DFT results

Calculations on SnGe₆Si in Cm, monoclinic with DFT-HSE06 yield a density of states N(E) averaged over approximately E_F ± 0.4 eV of 0.024 states/eV per atom.